DFT results

Within HSE06 hybrid DFT, W on Ga's site near the interface of amorphous SiO2 on amorphous InGaZnO4 (6.1 Å into the amorphous InGaZnO4 from interface 1) (remark: one site in one model; shallow levels aren't counted; includes a wider rearrangement of the stack) is found to have a stable charge across the gap of amorphous InGaZnO4 of 3 e.
Within TASK, W_Ga defect near the interface between amorphous Al2O3 and the amorphous InGaZnO4 beneath it (0.5 Å from interface 1 on the amorphous InGaZnO4 side) (remark: one site in one model; shallow levels aren't counted; includes a wider rearrangement of the stack) is found to have a stable charge across the gap of amorphous InGaZnO4 of 3 e.
Sn_Ga defect near the interface between amorphous HfO2 and the amorphous InGaZnO4 beneath it (site in the amorphous InGaZnO4 film, 3.3 Å off interface 1, CN = 4 (O)) was studied in HISS (remark: one site in one model; shallow levels aren't counted; includes a wider rearrangement of the stack), where its stable charge across the gap of amorphous InGaZnO4 equals 1 e.